## Al3MoSc2 in R-3m, neutral Mo-on-Sc antisite, 24-atom cell, from the pure elements
LDA results
E_f: 1.6 eV

## ZnCd4Se3S2 in C2
PBEsol results
directional harmonic mean hole mass ⟨1/mh*⟩⁻¹: 0.204 m_0
mixing energy relative to Cd4ZnS5 and Cd4ZnSe5 in the I-4 structure: 3.190 meV atom⁻¹

## GaHf3C in Cmcm, Mn substitutional on Hf (14-fold site), 5.56% Mn
PBEsol+DMFT results
max. long-lived d moment (PM state): 2.774 Bohr magnetons
maximum instantaneous local moment of a d shell: 3.159 Bohr magnetons

## InAu6 in P4/mmm, Pb substitutional on In, 1 in 4
HISS results
D(E) averaged from about 0.4 eV below to about 0.4 eV above EF: 0.267 states/eV per atom

## Pd5Zn4Al in P4/mmm
PBEsol results
D(E) averaged from about 0.2 eV below to about 0.2 eV above EF: 0.328 states/eV per atom

## Hg3Zn3S4Se2 in Pmm2, Cu substituting for Zn (site 3 of 3), 1 in 6
r2SCAN+rVV10 results
calculated largest Eg near the Fermi energy: 0.403 eV
calculated energy gap between occupied and unoccupied states: 0.000 eV

## Rh3LaB in Pm-3m
rSCAN results
D(E) averaged from about 0.4 eV below to about 0.4 eV above EF: 0.580 states/eV per atom

## Al2Mn2YC in P4/mmm
AM05 results
D(E) averaged from about 0.4 eV below to about 0.4 eV above EF: 0.556 states/eV per atom
near-EF spin polarization: -16.11 %
largest local spin magnetic moment μ_spin: 1.144 Bohr magnetons

## Al5InSc6 in Immm
PBEsol results
D(E) averaged from about 0.4 eV below to about 0.4 eV above EF: 0.550 states/eV per atom

## La6As2P3Se in P-1, Sn substitutional on As, 1 in 6
LDA results
remark: doubtful: it includes the strain energy of another functional's geometry
substitution energy E_sub: 2.3 eV

## Bi2In3Ca in C2/c, (001) surface plane, 13.2 Å film
r2SCAN results
average nearest-neighbor distance: 3.098 Å
geometric slab thickness excluding atomic radii: 11.71 Å
smallest interatomic separation: 2.947 Å

## Ga5Ti2 in P4/mbm, neutral Ti-on-Ga antisite (site 1 of 2), 42-atom cell
r2SCAN+SOC results
D(E) averaged from about 0.4 eV below to about 0.4 eV above EF: 0.550 states/eV per atom

## Pd4CuSn in C2/m, (010) surface, 8.6 Å film
MACE-MPA-0 (machine-learned potential) results
surface energy γ: 1.3 J/m2

## Y2CI2 in P-3m1, sheet, 1 layer
MS1 results
calculated VBM–CBM gap: 0.8 eV

## WNb3Se8 in Cm, 2D sheet, 1 layer
OFR2 results
work function Φ: 5.4 eV

## MgCaBa in C2/m, La substitutional on Ca, 1 in 12
r2SCAN results
D(E) averaged from about 0.4 eV below to about 0.4 eV above EF: 1.198 states/eV per atom